- bare TiN(100) versus amorphous Si3N4 with 4.3 NH2 and 4.3 NH per nm², initial uptake of tricarbonyl(trimethylenemethane)ruthenium after the inhibitor butylamine (100 Pa; a full layer wherever it stays), precursor at 10 Pa: transition-state theory on r2SCAN+rVV10 (no better than guessing on published processes) (remark: this method missed its lab check on sticking probabilities; first steps on ideal surfaces, not a film's selectivity; one patch of a glass that a learned potential made; the slab has a lower form; this approach missed its lab check on selectivity; uptake on Si3N4 is rough; uptake on TiN(100) may be too low) log₁₀(r(TiN(100))/r(Si3N4)), T = 250 °C -28.1